Simulation summary

We ran PBEsol with a finer k-mesh on r2SCAN+rVV10 geometries on a shorted capacitor of polar (Pca21) Hf0.5Zr0.5O2 (001) between W(110) electrodes (8 cation planes thick, ordered alloy, bcc W strained to fit the film, abrupt single-domain model, polarization counted from cubic fluorite, with Pt in place of the metal of the electrode's first plane at its top interface, polarized toward the top interface) (remark: the same calculation in HSE06 missed its lab check; an electrode reconstructed) and found that its EC − EF at the interface that the polarisation points away from is 1.48 eV, its Schottky barrier for electrons ΦBn (P toward the contact) is 2.79 eV, its EF − EV at the interface that the polarisation points away from is 2.62 eV and its hole Schottky barrier height with polarization pointing toward the interface is 1.31 eV.